Simulation summary

HSE gives a K substitutional on Al in luzonite Ga₀.₇₅Al₀.₂₅As [P4̄3m] (chemically ordered alloy) a r_min(K–As), charge state q = -2 of 2.89 angstrom and a K dopant offset from the lattice site at q = -2 of 0.89 angstrom.
r²SCAN gives a H–Al defect pair (Hᵢ–Al(Si)) in 3C-SiC [F4̄3m] (ground-state configuration in each charge state) (remark: not checked against measurements) a lowest eigenvalue of the elastic dipole tensor in charge state 0 (positive for lattice expansion) of 3.8 eV, an intermediate principal elastic dipole component, charge 0 (sign convention: positive = expansive) of 9.9 eV and a P_1 in the 0 charge state (elastic dipole principal values ordered P_1 ≥ P_2 ≥ P_3, positive for dilatation of the crystal) of 12.0 eV.
HSE06 on r2SCAN+rVV10 geometries gives antipolar orthorhombic (Pbca) Hf0.5Zr0.5O2 with Al on 3.12% of the cation sites and H on 1.56% of the anion sites (stress-free, one quasi-random Zr16Hf15AlO63H cell) (remark: not checked against measurements) an E − E_Pca2_1 of -2.5 meV per formula unit.
r²SCAN gives Cuᵢ diffusion in zincblende GaSb (path: the lowest for long-range travel, charge +1) (remark: a rival form or path lies close; not checked against measurements) a migration barrier at a hydrostatic volumetric strain of -1.5% of 0.204 eV, a migration barrier at a hydrostatic volumetric strain of +1.5% of 0.245 eV, a lowest migration barrier over all orientations under -2% biaxial strain in the (001) plane of 0.176 eV, a lowest migration barrier over all orientations under +2% biaxial strain in the (001) plane of 0.235 eV, a migration energy at -1% strain under uniaxial stress along [110], most favorable orientation of 0.219 eV and a migration energy at +1% strain under uniaxial stress along [110], most favorable orientation of 0.236 eV.
LAK on r2SCAN geometries gives an O atom (bonded to 4 Zn; to 5 Zn without the defect; 2.56 Å from the defect) at an O vacancy (charge 0; the missing O was bonded to 1 Ga and 2 Zn; nearest metals Zn at 1.6 Å, Zn at 1.6 Å, Ga at 2.4 Å, Zn at 2.7 Å and Zn at 2.8 Å) in amorphous gallium-zinc oxide (1:5 Ga:Zn) (remark: such values missed their lab check; a learned potential made the glass) a NQCC C_Q for ¹⁷O of -1.82 MHz.
optB88-vdW//rev-vdW-DF2 gives CH3O adsorbed on Ru(0001) precovered with 1.3 dmbd per nm² (1.59 nm² cell, dmbd: 2,3-dimethylbutadiene) (remark: the same calculation in rev-vdW-DF2 missed its lab check on clean surfaces; the clean surface's cell may differ in width) a change in adsorption energy relative to the clean surface (positive = weaker binding) of 0.15 eV.
r2SCAN with HSE06 band edges + a polaron self-interaction correction gives Ba on Al's site in GaAl3P4 [P-43m] (an ordered alloy, with the pure elements as reservoirs) (remark: not converged with the cell's size; not checked against measurements) a formation energy (E_F = E_g/2) of 2.80 eV and an equilibrium charge state for a mid-gap Fermi level of 0.00 e.
r2SCAN+rVV10 predicts that the etch step (*Ge)GeH2Cl + H2O(g) → *GeH + GeH2Cl(OH)(g) (H2O breaking the last Ge-Ge back bond) on hydrogen-terminated germanium (111) with one Ge-H bond per top-layer atom (1.25 nm² slab model) (remark: not checked against measurements) has an adsorption energy E_ads before reaction (negative = exothermic) of -0.24 eV, a ΣE(isolated products) − ΣE(isolated reactants) of 0.40 eV, a reaction energy before product desorption (relative to isolated reactants) of 0.21 eV and a desorption energy of the gas-phase product of 0.19 eV.
r2SCAN + transition-state theory gives single hydrogen atom at an oxygen vacancy site in a-SnO₂ (averaged over sites) (remark: a learned potential made the glass; not checked against measurements; in r2SCAN it would probably ionise first at some sites) a log10 hopping rate [s⁻¹], easiest (lowest-E_a) H hop among metals, charge +1, 100 °C of -7.2, a log10 hopping rate [s⁻¹], easiest (lowest-E_a) H hop among metals, charge +1, 250 °C of -1.3 and a log10 hopping rate [s⁻¹], easiest (lowest-E_a) H hop among metals, charge +1, 400 °C of 1.9.
r2SCAN with semicore states predicts that an O atom (bonded to 4 In at 2.09 to 2.33 Å) in amorphous indium-gallium oxide (3:1 In:Ga) (defect-free, melt-quenched sample 7) (remark: such values missed their lab check; a learned potential made the glass) has a NQCC C_Q for ¹⁷O of -2.28 MHz.
r2SCAN on HSE06 geometries gives Na on Al's site in wurtzite AlN [P63mc] (charge 0, spin 1, about Cs symmetry, nucleus: Al with 4 N at 1.87 to 1.91 Å, 1.91 Å from the atom with the most spin, mean of 2 alike) (remark: the isotropic part lacks core polarization) an isotropic ²⁷Al HFCC of -11.7 MHz and an axial part b of the aluminum-27 hyperfine interaction (A∥ = A_iso + 2b) of 0.41 MHz.
PBEsol on HSE06 geometries gives a vacancy–Si defect pair (Vac(Ga)–Si(Ga)) in zincblende GaAs (charge -1, spin 1/2, about C1 symmetry, nucleus: Ga with 4 As at 2.46 to 2.49 Å, 5.87 Å from the atom with the most spin) (remark: the isotropic part lacks core polarization) a ⁶⁹Ga isotropic hyperfine coupling of 40.0 MHz and an anisotropic part (A∥ − a_iso)/2 of the ⁶⁹Ga hyperfine interaction of 7.63 MHz.
GGA-PBEsol predicts that the band of the Co-S stretch of S bonded to C and three Co (mixed with the motion of the slab's own bonds; the lower in wavenumber of 2 such; one mode per cell) at the reacting site after the step EtSH → SEt* + H* (EtSH dissociates at a bond to H) on adsorbate-free Co(0001) (A_cell = 0.8 nm²) (remark: not checked against measurements; the product may have lower forms) has a per-cell infrared absorption intensity for light polarized normal to the surface of 0.0 km/mol.
one-shot HSE06 on r2SCAN+rVV10 orbitals and geometries predicts that a polar o-phase (Pca21) HfO₂ (101) film with 8 layers of metal ions and vacuum on both sides (polar axis along c, 2 H₂O adsorbed on each surface and 1 H⁺ transferred from the positive to the negative surface per 36 Å² cell) (remark: not checked against measurements; the bare film is only metastable) has a ΔE per cell for H₂O uptake by the bare film (ΔE < 0 is favorable) of -7.736 eV.
RPBE//rev-vdW-DF2 gives RhCl(PF₃)* dissociation to Rh(PF₃)* + Cl* at the (100) surface of rhodium (remark: this method puts whole depositions too far uphill; a ligand is bound by another atom than usual) a reaction energy with each species adsorbed separately of 0.15 eV.
GGA-PBEsol gives antipolar orthorhombic (Pbca) HfO₂ doped with 12.5 cat.% Tm, charge-compensated by oxygen vacancies on 3.12% of the O sites (fully relaxed Hf₂₈Tm₄O₆₂ supercell, one special quasi-random structure) (remark: not checked against measurements) an E − E_Pca2_1 of -3.3 meV per formula unit.